Calculated properties

crystal & case & method & remark & electronic adsorption energy ΔE$_{ads}$, exothermic negative [eV] \\
\hline
Hf(MeCp)2Me(OMe) adsorbed on α-cristobalite SiO2(101) with 4.9 single silanols per nm² & coverage 0.61 per nm², intact & rev-vdW-DF2//r2SCAN+rVV10 & the same calculation in r2SCAN+rVV10 missed its lab check & -1.00 \\
BF3 adsorbed on bare C54-TiSi2(001) & coverage 0.64 per nm², intact & r2SCAN+rVV10 & not checked against measurements; the thin slab distorts; the surface is metastable, as it has a lower form & -1.17 \\
Zr(NMe2)4 adsorbed on bare rutile SnO2(110) & coverage 0.78 per nm², intact & RPBE-D3//r2SCAN+rVV10 & not checked against measurements; its spin isn't that in which it was relaxed; the gap nearly closes, so it's sensitive to the cell and method; depends on the slab's thickness & -3.38 \\
AlCl3 adsorbed on bare Ge(100), with buckled dimers (p(2×2)) & coverage 0.78 per nm², intact & ωB97M-V//r2SCAN+rVV10 & the same calculation in r2SCAN+rVV10 missed its lab check; counts from the monomer, though the vapour can be largely dimers & -1.88 \\